{"formula": "reaction Ti(N(CH3)2)2Cl2* + H* → Ti(N(CH3)2)2Cl* + HCl* on Si-terminated C54-TiSi2(111) precovered with 13.9 H per nm²", "case": "A = 1.36 nm²", "xc": "harmonic transition-state theory on RPBE//rev-vdW-DF2", "remark": "the surface itself rearranges; the barrier may be too high, as the path starts above the reactants' lowest state; the layer rearranges into a higher form than its reference, and a lower one may exist; may include a further rebuilding of the surface; may be too fast, as any rise to the separated fragments isn't counted", "log10 of the forward rate constant in s⁻¹ (200 °C, per site at unit coverages)": -11.8, "log10 of the forward rate constant in s⁻¹ (300 °C, per site at unit coverages)": -7.4, "log10 of the forward rate constant in s⁻¹ (400 °C, per site at unit coverages)": -4.3}
{"formula": "reaction Al(iPr-amd)I* → AlI* + iPr-amd* on Al/Cu-terminated θ-CuAl2(101)", "case": "iPr-amd: N,N'-diisopropylacetamidinate", "xc": "harmonic transition-state theory on r2SCAN+rVV10//rev-vdW-DF2", "remark": "the same calculation in rev-vdW-DF2 missed its lab check on barriers", "log10 of the forward rate constant in s⁻¹ (200 °C)": -2.5, "log10 of the forward rate constant in s⁻¹ (300 °C)": 0.1, "log10 of the forward rate constant in s⁻¹ (400 °C)": 1.9, "log10 of the backward rate constant in s⁻¹ (300 °C, per site at unit coverages)": 3.3}
{"formula": "loss of one H atom from adsorbed CH3CCH to the Hf/N-terminated HfN(100) surface, leaving CH3CC* and H*", "xc": "harmonic transition-state theory on r2SCAN+rVV10//rev-vdW-DF2", "remark": "the same calculation in rev-vdW-DF2 missed its lab check on barriers", "log10 of the forward rate constant in s⁻¹ (200 °C)": 4.6, "log10 of the forward rate constant in s⁻¹ (300 °C)": 6.2, "log10 of the forward rate constant in s⁻¹ (400 °C)": 7.3, "log10 of the backward rate constant in s⁻¹ (300 °C, per site at unit coverages)": 4.3, "log10 of the reaction probability per collision from the gas (300 °C)": 0.0}
{"formula": "SiF2I(a) → SiF2(a) + I(a) on the Si-terminated (110) face of Mo5Si3", "xc": "harmonic transition-state theory on rev-vdW-DF2", "remark": "this method missed its lab check on barriers", "log10 of the forward rate constant in s⁻¹ (200 °C)": 9.9, "log10 of the forward rate constant in s⁻¹ (300 °C)": 10.4, "log10 of the forward rate constant in s⁻¹ (400 °C)": 10.7, "log10 of the backward rate constant in s⁻¹ (300 °C, per site at unit coverages)": 1.2}
{"formula": "the reaction iPr-amd* → CH3CH(CH3)NCCH3* + CH3CH(CH3)N* on Co/Si-terminated CoSi2(110)", "case": "iPr-amd: N,N'-diisopropylacetamidinate", "xc": "harmonic transition-state theory on r2SCAN+rVV10//rev-vdW-DF2", "remark": "the same calculation in rev-vdW-DF2 missed its lab check on barriers", "log10 of the forward rate constant in s⁻¹ (200 °C)": 6.7, "log10 of the forward rate constant in s⁻¹ (300 °C)": 7.7, "log10 of the forward rate constant in s⁻¹ (400 °C)": 8.4, "log10 of the backward rate constant in s⁻¹ (300 °C, per site at unit coverages)": -3.5}
{"formula": "surface reaction CH3CH(CH3)OH* → CH3CH(CH2)OH* + H* over Rh(111) at a Me-amd coverage of 2.5 per nm²", "case": "1.57 nm² cell, Me-amd: N,N'-dimethylacetamidinate", "xc": "harmonic transition-state theory on optB88-vdW//rev-vdW-DF2", "remark": "the same calculation in rev-vdW-DF2 missed its lab check on clean surfaces' barriers; may be too fast, as any rise to the separated fragments isn't counted", "log10 of the forward rate constant in s⁻¹ (200 °C)": 4.0, "log10 of the forward rate constant in s⁻¹ (300 °C)": 5.4, "log10 of the forward rate constant in s⁻¹ (400 °C)": 6.4}
{"formula": "H–Si bond scission of SiH* to H* + Si* over Pt(111)", "xc": "harmonic transition-state theory on RPBE//rev-vdW-DF2", "log10 of the forward rate constant in s⁻¹ (200 °C)": 4.7, "log10 of the forward rate constant in s⁻¹ (300 °C)": 6.2, "log10 of the forward rate constant in s⁻¹ (400 °C)": 7.2, "log10 of the backward rate constant in s⁻¹ (300 °C, per site at unit coverages)": 6.3}
{"formula": "reaction Ir(EtCp)(chd)* + O* → Ir(cyclo[CH2CHCHCHCHCH])(EtCp)* + OH* on Ir(100)", "case": "chd: 1,3-cyclohexadiene", "xc": "harmonic transition-state theory on rev-vdW-DF2", "remark": "this method missed its lab check on barriers; an adsorbed state has a lower form, perhaps behind a barrier; a lower path, on which other bonds change too, may exist", "log10 of the forward rate constant in s⁻¹ (200 °C, per site at unit coverages)": 0.3, "log10 of the forward rate constant in s⁻¹ (300 °C, per site at unit coverages)": 2.4, "log10 of the forward rate constant in s⁻¹ (400 °C, per site at unit coverages)": 3.9}
{"formula": "the reaction Mo(NH3)P(PF3)2* → Mo(NH3)(PF3)2* + P* on Mo/N-terminated β-Mo2N(001)", "xc": "harmonic transition-state theory on rev-vdW-DF2", "remark": "this method missed its lab check on barriers; only an estimate, as no saddle converged", "log10 of the forward rate constant in s⁻¹ (200 °C)": 10.0, "log10 of the forward rate constant in s⁻¹ (300 °C)": 10.4, "log10 of the forward rate constant in s⁻¹ (400 °C)": 10.7, "log10 of the backward rate constant in s⁻¹ (300 °C, per site at unit coverages)": 11.6}
{"formula": "reaction SiI* + H* → HI* + Si* on Si-terminated TaSi2(10-12) precovered with 7.9 Si per nm²", "case": "A = 1.53 nm²", "xc": "harmonic transition-state theory on optB88-vdW//rev-vdW-DF2", "remark": "the same calculation in rev-vdW-DF2 missed its lab check on clean surfaces' barriers; the surface itself rearranges", "log10 of the forward rate constant in s⁻¹ (200 °C, per site at unit coverages)": 3.4, "log10 of the forward rate constant in s⁻¹ (300 °C, per site at unit coverages)": 5.2, "log10 of the forward rate constant in s⁻¹ (400 °C, per site at unit coverages)": 6.5}
{"formula": "CH3OH(ads) → CH2OH(ads) + H(ads) on Ru(10-15) at a C2H5 precoverage of 5.9 nm⁻²", "case": "A = 1.35 nm²", "xc": "harmonic transition-state theory on rev-vdW-DF2", "remark": "this method missed its lab check on clean surfaces' barriers; the layer has a lower arrangement that the search missed; the barrier may be too high, as the path starts above the reactants' lowest state; the layer rearranges into a higher form than its reference, and a lower one may exist; the search may have missed a lower arrangement of the layer", "log10 of the forward rate constant in s⁻¹ (200 °C)": 2.0, "log10 of the forward rate constant in s⁻¹ (300 °C)": 3.8, "log10 of the forward rate constant in s⁻¹ (400 °C)": 5.0, "log10 of the reaction probability per collision from the gas (300 °C, if the layer doesn't block it)": -8.8}
{"formula": "Al(C2H5)3I* → Al(C2H5)3* + I* on η2-CuAl(001) (Al/Cu-terminated, axis convention b < c < a)", "xc": "harmonic transition-state theory on RPBE//rev-vdW-DF2", "remark": "only an estimate, as no saddle converged", "log10 of the forward rate constant in s⁻¹ (200 °C)": 8.5, "log10 of the forward rate constant in s⁻¹ (300 °C)": 9.3, "log10 of the forward rate constant in s⁻¹ (400 °C)": 9.9, "log10 of the backward rate constant in s⁻¹ (300 °C, per site at unit coverages)": 7.8}
{"formula": "the reaction SiClI* → SiCl* + I* on Sc/Si-terminated ScSi(010) (axes c < a < b)", "xc": "harmonic transition-state theory on optB88-vdW//rev-vdW-DF2", "remark": "the same calculation in rev-vdW-DF2 missed its lab check on barriers", "log10 of the forward rate constant in s⁻¹ (200 °C)": 10.7, "log10 of the forward rate constant in s⁻¹ (300 °C)": 11.1, "log10 of the forward rate constant in s⁻¹ (400 °C)": 11.3}
{"formula": "the reaction CH2C* → CHC* + H* on Al-terminated Ni2Al3(10-11)", "xc": "harmonic transition-state theory on rev-vdW-DF2", "remark": "this method missed its lab check on barriers", "log10 of the forward rate constant in s⁻¹ (200 °C)": -2.3, "log10 of the forward rate constant in s⁻¹ (300 °C)": 0.4, "log10 of the forward rate constant in s⁻¹ (400 °C)": 2.4, "log10 of the backward rate constant in s⁻¹ (300 °C, per site at unit coverages)": 4.2}
{"formula": "reaction Ni(iPr-dad)2* → Ni(iPr-dad)* + iPr-dad* on Al/Ni-terminated NiAl(110) precovered with 12.2 Al per nm²", "case": "1.64 nm² cell, iPr-dad: 1,4-diisopropyl-1,4-diazabutadiene", "xc": "harmonic transition-state theory on RPBE//rev-vdW-DF2", "remark": "the barrier may be too high, as the path starts above the reactants' lowest state; no saddle was found on the path; may be too fast, as any rise to the separated fragments isn't counted; the reactant is unbound in this method, so this means little", "log10 of the forward rate constant in s⁻¹ (200 °C)": -5.5, "log10 of the forward rate constant in s⁻¹ (300 °C)": -2.1, "log10 of the forward rate constant in s⁻¹ (400 °C)": 0.3}
{"formula": "reaction Ru(Me-amd)2(CO)2* → Ru(Me-amd)2(CO)* + CO* on Al/Ru-terminated RuAl(110)", "case": "Me-amd: N,N'-dimethylacetamidinate", "xc": "harmonic transition-state theory on rev-vdW-DF2", "remark": "this method missed its lab check on barriers; the barrier may be too low, as DFT didn't follow the whole path", "log10 of the forward rate constant in s⁻¹ (200 °C)": 11.6, "log10 of the forward rate constant in s⁻¹ (300 °C)": 11.9, "log10 of the forward rate constant in s⁻¹ (400 °C)": 12.1, "log10 of the backward rate constant in s⁻¹ (300 °C, per site at unit coverages)": 5.5, "log10 of the reaction probability per collision from the gas (300 °C)": 0.0}
{"formula": "Cl loss from adsorbed AlCl3 to give AlCl2* and Cl* on the Al/Co termination of CoAl(110) after preadsorption of 6.6 CO/nm²", "case": "A = 0.91 nm²", "xc": "harmonic transition-state theory on RPBE//rev-vdW-DF2", "remark": "the layer rearranges into a higher form than its reference, and a lower one may exist; the saddle has no imaginary mode on a rigid slab; may be too fast, as any rise to the separated fragments isn't counted; the reactant is unbound in this method, so this means little", "log10 of the forward rate constant in s⁻¹ (200 °C)": 0.2, "log10 of the forward rate constant in s⁻¹ (300 °C)": 2.4, "log10 of the forward rate constant in s⁻¹ (400 °C)": 3.9}
{"formula": "CH3OH(ads) → CH3O(ads) + H(ads) on Mo(321) at a N(CH3)2 precoverage of 3.6 nm⁻²", "case": "A = 1.11 nm²", "xc": "harmonic transition-state theory on RPBE//rev-vdW-DF2", "remark": "the reactant is unbound in this method, so this means little", "log10 of the forward rate constant in s⁻¹ (200 °C)": 10.9, "log10 of the forward rate constant in s⁻¹ (300 °C)": 11.2, "log10 of the forward rate constant in s⁻¹ (400 °C)": 11.5}
{"formula": "MoO(OH)* + H* → MoO* + H2O* on the Si-terminated (10-11) surface of hexagonal MoSi2", "xc": "harmonic transition-state theory on rev-vdW-DF2", "remark": "this method missed its lab check on barriers; the saddle is only one stage's, and another may be higher; the barrier may be far too high, as the path may not begin at the reactant's lowest pose; DFT didn't follow the whole path", "log10 of the forward rate constant in s⁻¹ (200 °C, per site at unit coverages)": -7.1, "log10 of the forward rate constant in s⁻¹ (300 °C, per site at unit coverages)": -3.5, "log10 of the forward rate constant in s⁻¹ (400 °C, per site at unit coverages)": -0.9, "log10 of the backward rate constant in s⁻¹ (300 °C, per site at unit coverages)": 9.0}
{"formula": "TiCl2 + H → TiCl + HCl reaction with all species adsorbed on Si/Ti-terminated Ti5Si3(0001)", "xc": "harmonic transition-state theory on RPBE//rev-vdW-DF2", "remark": "the program warned about an electronic state; the path's real top is probably higher; probably too high; only an estimate, as no saddle converged", "log10 of the forward rate constant in s⁻¹ (200 °C, per site at unit coverages)": -17.5, "log10 of the forward rate constant in s⁻¹ (300 °C, per site at unit coverages)": -11.8, "log10 of the forward rate constant in s⁻¹ (400 °C, per site at unit coverages)": -7.8, "log10 of the backward rate constant in s⁻¹ (300 °C, per site at unit coverages)": 13.1}
{"formula": "Si2H6* → 2 SiH3* over Si-terminated Mo3Si(110) bearing 3.7 N(CH3)2 per nm²", "case": "A = 1.35 nm²", "xc": "harmonic transition-state theory on RPBE//rev-vdW-DF2", "remark": "the layer rearranges into a higher form than its reference, and a lower one may exist; an adsorbate has partly split; an adsorbed state may be short-lived; the search may have missed a lower arrangement of the layer", "log10 of the forward rate constant in s⁻¹ (200 °C)": 5.6, "log10 of the forward rate constant in s⁻¹ (300 °C)": 7.0, "log10 of the forward rate constant in s⁻¹ (400 °C)": 7.9}
{"formula": "surface reaction SiI2OCH3* → SiIOCH3* + I* over ZrSi2(021), Si-terminated, axes c < a < b", "xc": "harmonic transition-state theory on optB88-vdW//rev-vdW-DF2", "remark": "the same calculation in rev-vdW-DF2 missed its lab check on barriers", "log10 of the forward rate constant in s⁻¹ (200 °C)": 10.3, "log10 of the forward rate constant in s⁻¹ (300 °C)": 10.7, "log10 of the forward rate constant in s⁻¹ (400 °C)": 11.1, "log10 of the backward rate constant in s⁻¹ (300 °C, per site at unit coverages)": 5.2}
{"formula": "the reaction Co(CH2CHCH2)(CO)3* → Co(CH2CHCH)(CO)3* + H* on Co/Si-terminated CoSi(100) precovered with 2.6 CH2CHCH2 per nm²", "case": "1.56 nm² cell", "xc": "harmonic transition-state theory on optB88-vdW//rev-vdW-DF2", "remark": "the same calculation in rev-vdW-DF2 missed its lab check on clean surfaces' barriers; may be too fast, as any rise to the separated fragments isn't counted", "log10 of the forward rate constant in s⁻¹ (200 °C)": 8.2, "log10 of the forward rate constant in s⁻¹ (300 °C)": 9.3, "log10 of the forward rate constant in s⁻¹ (400 °C)": 10.1}
{"formula": "bond scission in adsorbed CH2CCHC(CH2)OH yielding CH2CCHC(CH2)O* + H* on the Ni/Si termination of NiSi(010) (Miller indices for b < a < c)", "xc": "harmonic transition-state theory on optB88-vdW//rev-vdW-DF2", "remark": "the same calculation in rev-vdW-DF2 missed its lab check on barriers", "log10 of the forward rate constant in s⁻¹ (200 °C)": 7.1, "log10 of the forward rate constant in s⁻¹ (300 °C)": 8.0, "log10 of the forward rate constant in s⁻¹ (400 °C)": 8.7, "log10 of the backward rate constant in s⁻¹ (300 °C, per site at unit coverages)": 0.8, "log10 of the reaction probability per collision from the gas (300 °C)": 0.0}